- orthorhombic Cu-Zn compound CuZn<sub>2</sub> (Pnma): DFT (r2SCAN) Cu 3d orbital occupancy per atom 9.8, occupied Cu 3d band centre relative to E<sub>F</sub> -3.41 eV, Zn 3d orbital occupancy per atom 10, occupied Zn 3d band centre relative to E<sub>F</sub> -7.86 eV
- monoclinic CsAgSiO<sub>3</sub> (C2/m): r2SCAN shifted to the HSE06 gap photon energy hν at the 1 per micron onset of direct absorption 4.29 eV, calculated absorption onset relative to the band gap 0.65 eV, photon energy hν at the 10 per micron onset of direct absorption 5.29 eV, absorption coefficient at 589 nm from direct transitions 0.00 per μm, ideal solar cell efficiency for a 0.5 μm thick absorber with direct absorption only 0.1 %